Relaxed structures from a DFT study of interstitial F at the C core of the 90° Shockley partial in SiC (F-43m)

They can include metastable forms and reference structures, such as a clean host or a free molecule. Learned potentials proposed many of the starting structures, and made any amorphous part.

The defect in the dipole's cell (C288FSi288, net moment 1 μB), relaxed in r2SCAN:
577
Lattice="15.0888 -15.1411 0.0158 16.9147 15.1411 -0.0209 0 0 12.3218" pbc="T T T"
C 8.443 -7.88 0.013
Si 15.61 -7.253 0.007
C 15.646 -5.362 0.009
C 20.928 -5.381 0.007
Si 22.7 -4.791 0.015
Si 6.6 -4.694 0.009
Si 12.09 -4.714 0.003
Si 17.434 -4.734 0.008
C 22.758 -2.902 0.018
C 6.525 -2.804 0.004
C 12.194 -2.822 0.004
C 17.542 -2.844 0.011
Si 2.876 -2.196 0.007
Si 14.032 -2.196 0.009
Si 19.342 -2.223 0.004
C 2.621 -0.309 0.031
C 14.296 -0.312 0.013
Si 0.818 0.321 0.002
Si 16.098 0.323 0.009
Si 6.052 0.361 0.015
C 16.279 2.212 0.009
C 11.07 2.347 -0.005
Si 18.081 2.841 0.01
Si 23.547 2.767 0.035
Si 12.822 2.901 0.003
C 18.154 4.732 0.007
C 23.553 4.683 0.025
C 12.866 4.767 0.003
Si 25.357 5.335 -0.002
Si 14.628 5.38 0.003
Si 19.95 5.354 0.011
C 9.339 7.242 -0.005
C 14.635 7.257 0
C 19.966 7.252 0.002
Si 11.108 7.841 0
Si 16.399 7.889 -0.004
Si 21.755 7.889 0.006
C 11.09 9.698 0.007
C 16.362 9.775 -0.013
C 21.73 9.79 -0.006
Si 18.127 10.409 -0.013
Si 24.536 -2.349 0.083
Si 10.912 0.502 0.142
C 25.102 -0.53 0.42
Si 8.813 0.505 1.167
C 26.603 -0.499 1.26
C 9.409 -2.732 1.449
C 13.056 -12.934 1.54
Si 14.818 -12.295 1.546
C 14.741 -10.405 1.546
C 20.032 -10.367 1.53
Si 11.137 -9.802 1.547
Si 16.509 -9.771 1.546
C 11.131 -7.885 1.544
C 16.494 -7.883 1.546
C 21.775 -7.881 1.538
Si 12.931 -7.253 1.547
Si 23.544 -7.294 1.549
Si 18.265 -7.249 1.546
C 12.966 -5.351 1.548
C 18.296 -5.366 1.548
C 7.55 -5.297 1.544
Si 20.072 -4.75 1.548
Si 9.367 -4.66 1.507
Si 14.772 -4.729 1.549
Si 26.983 -2.335 1.511
Si 11.337 -2.15 1.529
Si 16.698 -2.204 1.55
C 22.228 -0.366 1.537
C 16.95 -0.318 1.545
Si 18.784 0.307 1.535
Si 23.974 0.262 1.534
Si 30.172 0.312 1.505
C 3.263 2.229 1.531
C 13.646 2.222 1.545
C 18.969 2.196 1.546
C 8.449 2.319 1.467
Si 26.296 2.731 1.534
Si 4.985 2.904 1.515
Si 10.2 2.947 1.526
Si 15.424 2.851 1.548
C 15.494 4.738 1.544
C 20.85 4.705 1.55
C 26.247 4.665 1.531
C 10.219 4.795 1.538
Si 6.698 5.402 1.508
Si 11.989 5.381 1.542
Si 17.274 5.368 1.545
C 11.988 7.244 1.547
C 22.669 7.25 1.546
C 17.29 7.259 1.538
Si 13.746 7.875 1.54
Si 19.07 7.891 1.539
C 13.711 9.753 1.535
C 19.041 9.786 1.531
Si 15.461 10.397 1.526
Si 20.82 10.431 1.531
C 15.37 12.282 1.511
Si 17.11 12.93 1.516
C 16.888 14.822 1.515
Si 7.545 -7.23 1.556
C 23.541 -5.44 1.557
Si 25.308 -4.879 1.576
C 25.29 -3.043 1.614
C 20.164 -2.862 1.55
C 3.826 -2.814 1.551
C 14.879 -2.836 1.553
Si 21.94 -2.265 1.551
Si 5.611 -2.144 1.566
C 5.34 -0.257 1.612
C 11.756 -0.298 1.593
Si 3.485 0.343 1.561
Si 13.499 0.33 1.565
C 24.399 2.083 1.636
Si 20.802 2.8 1.553
Si 22.657 5.326 1.567
F 24.508 -0.725 2.886
C 9.092 -0.277 2.894
Si 8.6 -2.104 3.021
C 29.266 -0.334 3.006
Si 27.379 0.266 2.971
Si 7.579 2.947 3.015
C 7.58 4.801 3.042
Si 14.462 12.919 3.043
C 15.718 -12.926 3.084
Si 17.468 -12.286 3.09
C 12.052 -10.421 3.085
C 17.398 -10.401 3.086
Si 13.836 -9.782 3.085
Si 19.153 -9.759 3.081
C 8.443 -7.884 3.092
C 13.823 -7.887 3.085
C 19.135 -7.885 3.085
Si 15.608 -7.257 3.086
Si 20.9 -7.269 3.083
Si 10.237 -7.229 3.082
C 15.644 -5.367 3.087
C 20.909 -5.403 3.09
C 10.256 -5.302 3.069
Si 22.675 -4.829 3.098
Si 12.08 -4.703 3.087
Si 17.43 -4.737 3.089
Si 6.652 -4.637 3.09
C 22.699 -2.955 3.105
C 27.841 -2.891 3.081
C 12.163 -2.805 3.098
C 17.534 -2.849 3.087
C 6.646 -2.67 3.089
Si 24.439 -2.514 3.144
Si 2.868 -2.198 3.083
Si 14.022 -2.191 3.095
Si 19.329 -2.23 3.094
C 2.628 -0.308 3.082
C 14.295 -0.307 3.116
C 19.592 -0.341 3.095
Si 0.828 0.323 3.064
Si 10.863 0.347 3.094
Si 16.103 0.323 3.096
Si 21.409 0.269 3.115
C 11.015 2.238 3.062
C 16.285 2.212 3.085
C 21.677 2.155 3.123
C 27.243 2.166 3.055
C 5.824 2.351 3.067
Si 18.087 2.839 3.085
Si 29.037 2.819 3.054
Si 12.789 2.856 3.079
C 12.845 4.737 3.083
C 18.159 4.734 3.082
C 23.555 4.668 3.12
Si 25.357 5.329 3.082
Si 9.343 5.4 3.073
Si 14.617 5.365 3.082
Si 19.957 5.356 3.087
C 14.627 7.247 3.079
C 9.337 7.253 3.079
C 19.977 7.262 3.078
Si 11.107 7.848 3.094
Si 16.395 7.883 3.077
Si 21.771 7.904 3.081
C 11.086 9.701 3.108
C 16.359 9.77 3.067
C 21.763 9.828 3.071
Si 12.822 10.365 3.079
Si 18.123 10.406 3.067
C 18.027 12.295 3.056
Si 6.017 0.501 3.214
Si 23.541 2.74 3.189
Si 8.108 0.511 4.251
C 8.439 2.321 4.55
C 13.04 -12.937 4.615
Si 14.81 -12.301 4.623
C 14.734 -10.411 4.626
C 20.03 -10.366 4.63
Si 11.153 -9.775 4.626
Si 16.503 -9.778 4.626
C 11.141 -7.869 4.621
C 16.484 -7.893 4.627
C 21.777 -7.882 4.621
Si 18.253 -7.263 4.626
Si 23.545 -7.282 4.634
Si 7.544 -7.232 4.633
Si 12.936 -7.247 4.624
C 12.97 -5.352 4.623
C 18.274 -5.389 4.629
C 23.54 -5.427 4.643
C 7.549 -5.302 4.629
Si 20.043 -4.786 4.637
Si 9.364 -4.663 4.622
Si 14.772 -4.731 4.626
C 20.098 -2.925 4.635
C 3.809 -2.833 4.618
C 14.88 -2.842 4.628
C 9.402 -2.735 4.619
Si 26.951 -2.254 4.622
Si 16.692 -2.208 4.628
Si 5.576 -2.146 4.625
C 26.691 -0.368 4.566
C 16.933 -0.322 4.629
Si 3.423 0.334 4.641
Si 18.735 0.31 4.628
Si 30.16 0.31 4.559
C 3.256 2.227 4.619
C 13.635 2.222 4.624
C 18.947 2.201 4.629
Si 15.422 2.846 4.623
Si 20.772 2.816 4.642
Si 26.345 2.823 4.628
Si 4.98 2.908 4.619
Si 10.194 2.903 4.599
C 15.493 4.734 4.622
C 20.84 4.718 4.631
C 26.285 4.722 4.617
C 10.216 4.768 4.608
Si 22.649 5.337 4.644
Si 6.699 5.399 4.593
Si 11.983 5.374 4.625
Si 17.274 5.365 4.622
C 11.985 7.24 4.632
C 17.289 7.255 4.616
C 22.665 7.256 4.624
Si 13.745 7.871 4.62
Si 19.069 7.886 4.617
C 13.713 9.747 4.613
C 19.037 9.779 4.607
Si 15.46 10.398 4.605
Si 20.815 10.421 4.608
C 15.368 12.287 4.588
Si 17.11 12.931 4.592
C 16.895 14.824 4.574
Si 25.296 -4.818 4.672
C 25.273 -2.953 4.681
Si 21.858 -2.363 4.675
Si 11.293 -2.153 4.653
C 22.134 -0.525 4.656
C 5.166 -0.284 4.679
C 11.573 -0.269 4.697
Si 13.434 0.34 4.652
C 24.565 2.166 4.733
C 23.535 -0.664 5.059
Si 24.998 0.349 5.217
C 7.827 -0.284 5.961
C 10.27 -5.327 6.15
C 27.839 -2.907 6.147
Si 8.319 -2.137 6.093
C 29.382 -0.338 6.111
Si 27.591 0.265 6.087
C 5.876 2.255 6.143
Si 29.046 2.832 6.149
Si 7.589 2.934 6.102
C 7.58 4.789 6.128
Si 9.344 5.389 6.147
C 16.364 9.774 6.146
Si 18.128 10.409 6.146
C 18.033 12.298 6.136
Si 14.468 12.909 6.129
C 15.711 -12.929 6.164
Si 17.46 -12.288 6.169
C 12.056 -10.412 6.167
C 17.393 -10.403 6.167
Si 13.838 -9.778 6.168
Si 19.146 -9.75 6.163
C 8.442 -7.879 6.175
C 13.821 -7.884 6.167
C 19.129 -7.882 6.166
Si 15.605 -7.257 6.168
Si 20.897 -7.27 6.165
Si 10.241 -7.238 6.162
C 15.637 -5.368 6.17
C 20.908 -5.411 6.171
Si 22.679 -4.814 6.196
Si 6.601 -4.694 6.168
Si 12.088 -4.715 6.163
Si 17.422 -4.742 6.17
C 22.693 -2.984 6.208
C 17.516 -2.853 6.174
C 6.525 -2.804 6.164
C 12.191 -2.824 6.164
Si 2.876 -2.196 6.165
Si 14.029 -2.199 6.168
Si 19.307 -2.234 6.175
Si 24.381 -2.115 6.168
C 2.621 -0.309 6.187
C 14.289 -0.315 6.169
C 19.539 -0.342 6.17
Si 0.818 0.32 6.155
Si 16.086 0.32 6.163
Si 21.357 0.26 6.168
Si 6.053 0.36 6.176
C 16.276 2.209 6.166
C 21.661 2.154 6.168
C 27.268 2.164 6.159
C 11.071 2.347 6.155
Si 18.076 2.841 6.168
Si 23.521 2.763 6.232
Si 12.824 2.899 6.163
C 18.153 4.732 6.165
C 23.543 4.688 6.187
C 12.867 4.765 6.164
Si 25.351 5.334 6.162
Si 14.629 5.379 6.162
Si 19.949 5.355 6.169
C 9.339 7.244 6.154
C 14.636 7.256 6.159
C 19.967 7.253 6.161
Si 11.099 7.863 6.172
Si 16.4 7.888 6.155
Si 21.756 7.887 6.163
C 11.075 9.729 6.19
C 21.731 9.789 6.152
Si 12.822 10.366 6.15
Si 10.914 0.501 6.301
C 25.25 -0.382 6.946
Si 8.814 0.505 7.328
C 26.705 -0.465 7.544
C 9.409 -2.731 7.61
C 8.449 2.319 7.627
C 13.058 -12.934 7.699
Si 14.819 -12.295 7.705
C 14.74 -10.406 7.707
C 20.032 -10.371 7.691
Si 11.133 -9.8 7.709
Si 16.507 -9.774 7.707
C 11.13 -7.884 7.706
C 16.489 -7.888 7.707
C 21.776 -7.888 7.7
Si 12.929 -7.253 7.708
Si 18.258 -7.256 7.706
Si 23.548 -7.295 7.712
Si 7.544 -7.227 7.717
C 23.539 -5.454 7.721
C 12.962 -5.352 7.71
C 18.283 -5.375 7.709
C 7.549 -5.295 7.706
Si 20.058 -4.764 7.709
Si 25.269 -4.783 7.747
Si 9.367 -4.659 7.668
Si 14.766 -4.731 7.711
C 20.127 -2.878 7.715
C 3.826 -2.814 7.71
C 14.868 -2.839 7.717
Si 21.907 -2.302 7.717
Si 26.943 -2.323 7.693
Si 11.336 -2.151 7.69
Si 16.681 -2.207 7.714
Si 5.611 -2.144 7.726
C 22.161 -0.398 7.684
C 16.902 -0.32 7.715
Si 3.485 0.342 7.72
Si 13.498 0.328 7.726
Si 18.709 0.311 7.705
Si 30.195 0.312 7.66
C 3.263 2.227 7.691
C 13.647 2.219 7.705
C 18.946 2.201 7.71
Si 26.269 2.734 7.709
Si 15.423 2.849 7.708
Si 20.782 2.813 7.716
Si 4.984 2.902 7.676
Si 10.2 2.948 7.686
C 15.495 4.736 7.704
C 20.842 4.715 7.712
C 26.244 4.673 7.697
C 10.22 4.796 7.698
Si 22.65 5.336 7.728
Si 6.698 5.399 7.67
Si 11.988 5.384 7.701
Si 17.274 5.368 7.704
C 11.988 7.247 7.705
C 17.291 7.259 7.698
C 22.666 7.257 7.708
Si 13.747 7.876 7.697
Si 19.071 7.891 7.698
C 13.714 9.751 7.69
C 19.041 9.787 7.69
Si 15.462 10.395 7.684
Si 20.821 10.431 7.691
C 15.374 12.28 7.668
Si 17.113 12.929 7.674
C 16.903 14.821 7.67
C 25.211 -2.93 7.778
C 5.339 -0.258 7.772
C 11.755 -0.3 7.753
C 24.362 2.141 7.82
Si 23.924 0.252 8.057
C 9.092 -0.277 9.055
Si 27.488 0.274 9.111
C 15.719 -12.927 9.244
C 12.056 -10.415 9.245
C 17.397 -10.404 9.247
Si 13.839 -9.779 9.246
Si 19.151 -9.762 9.242
C 13.824 -7.885 9.247
C 19.131 -7.891 9.245
Si 15.608 -7.256 9.247
Si 20.895 -7.277 9.241
Si 10.237 -7.228 9.243
C 15.642 -5.367 9.249
C 20.9 -5.42 9.248
C 10.256 -5.301 9.231
Si 22.667 -4.849 9.249
Si 12.079 -4.703 9.25
Si 17.427 -4.737 9.249
C 27.853 -2.912 9.231
Si 2.87 -2.199 9.244
Si 8.601 -2.103 9.182
C 2.631 -0.308 9.244
C 19.538 -0.337 9.243
C 29.33 -0.333 9.17
Si 0.832 0.322 9.225
Si 21.34 0.261 9.211
C 11.015 2.237 9.223
C 27.259 2.174 9.218
C 5.824 2.35 9.228
Si 29.043 2.827 9.214
Si 7.579 2.946 9.176
Si 12.789 2.855 9.239
C 12.847 4.735 9.24
C 18.156 4.737 9.246
C 7.581 4.8 9.204
Si 25.352 5.335 9.244
Si 9.344 5.399 9.234
Si 14.618 5.363 9.242
Si 19.953 5.363 9.249
C 9.339 7.25 9.241
C 14.629 7.244 9.237
C 19.976 7.267 9.241
Si 11.104 7.857 9.243
Si 16.396 7.882 9.236
Si 21.77 7.908 9.244
C 11.084 9.712 9.25
C 16.361 9.769 9.226
C 21.762 9.831 9.233
Si 12.825 10.358 9.233
Si 18.125 10.406 9.227
C 18.029 12.295 9.216
Si 14.47 12.915 9.198
Si 17.468 -12.287 9.25
C 8.442 -7.879 9.255
Si 6.652 -4.636 9.252
C 22.668 -3.024 9.255
C 12.161 -2.805 9.261
C 17.525 -2.85 9.253
C 6.646 -2.669 9.25
Si 14.018 -2.191 9.26
Si 19.315 -2.227 9.25
C 14.285 -0.308 9.286
Si 10.864 0.347 9.256
Si 16.088 0.324 9.269
C 16.279 2.212 9.251
C 21.653 2.157 9.273
Si 18.079 2.844 9.25
Si 23.524 2.777 9.342
C 23.542 4.697 9.292
Si 24.353 -2.345 9.362
Si 6.016 0.5 9.375
C 23.836 -0.513 9.877
Si 8.107 0.51 10.412
C 22.311 -0.5 10.599
Si 26.972 -2.275 10.749
C 26.786 -0.377 10.658
Si 30.182 0.31 10.724
C 8.439 2.32 10.711
C 15.376 12.284 10.746
C 16.908 14.824 10.742
C 13.048 -12.936 10.776
Si 14.816 -12.299 10.784
C 14.738 -10.408 10.787
C 20.031 -10.365 10.791
Si 11.155 -9.776 10.785
Si 16.507 -9.774 10.787
C 11.142 -7.869 10.782
C 16.489 -7.887 10.788
C 21.778 -7.882 10.782
Si 18.259 -7.255 10.785
Si 23.548 -7.285 10.795
Si 7.543 -7.229 10.795
Si 12.937 -7.246 10.785
C 12.971 -5.35 10.785
C 18.286 -5.376 10.789
C 23.545 -5.431 10.801
C 7.549 -5.299 10.792
Si 20.059 -4.768 10.785
Si 25.305 -4.831 10.806
Si 9.364 -4.662 10.783
Si 14.774 -4.729 10.789
C 25.286 -2.981 10.836
C 20.134 -2.892 10.791
C 3.808 -2.832 10.78
C 14.883 -2.84 10.793
C 9.401 -2.734 10.781
Si 21.907 -2.331 10.771
Si 11.293 -2.153 10.816
Si 16.696 -2.205 10.794
Si 5.576 -2.145 10.787
C 5.165 -0.284 10.842
C 16.939 -0.319 10.8
Si 3.422 0.334 10.805
Si 13.432 0.341 10.82
Si 18.743 0.315 10.788
C 3.256 2.228 10.781
C 13.634 2.223 10.788
C 18.947 2.205 10.794
Si 15.42 2.848 10.788
Si 20.771 2.822 10.792
Si 26.354 2.817 10.783
Si 4.98 2.908 10.78
Si 10.194 2.901 10.761
C 15.492 4.736 10.785
C 20.839 4.722 10.794
C 26.284 4.718 10.777
C 10.216 4.766 10.77
Si 22.644 5.349 10.808
Si 6.7 5.399 10.754
Si 11.983 5.37 10.78
Si 17.273 5.366 10.785
C 11.987 7.235 10.781
C 17.288 7.256 10.779
C 22.663 7.264 10.791
Si 13.748 7.866 10.777
Si 19.068 7.887 10.78
C 13.719 9.737 10.768
C 19.037 9.78 10.77
Si 15.464 10.395 10.763
Si 20.814 10.422 10.771
Si 17.116 12.931 10.753
C 11.572 -0.268 10.861
C 24.571 2.147 10.881
Si 25.041 0.257 11.009
C 7.827 -0.284 12.122
Si 21.512 0.265 12.233
Si 27.588 0.263 12.208
C 15.713 -12.926 12.328
Si 17.462 -12.285 12.331
C 12.059 -10.412 12.327
C 17.397 -10.397 12.328
Si 13.841 -9.776 12.328
Si 19.15 -9.743 12.324
C 13.825 -7.881 12.328
C 19.138 -7.869 12.326
Si 20.907 -7.255 12.323
Si 10.242 -7.238 12.323
C 10.271 -5.327 12.311
C 27.855 -2.921 12.293
Si 8.319 -2.137 12.254
C 19.647 -0.338 12.292
C 29.377 -0.339 12.273
C 21.694 2.16 12.31
C 27.279 2.159 12.31
C 5.875 2.256 12.305
Si 29.055 2.832 12.305
Si 7.588 2.934 12.263
C 7.579 4.79 12.289
Si 9.344 5.386 12.308
Si 12.833 10.35 12.302
C 18.032 12.298 12.3
Si 14.479 12.906 12.284
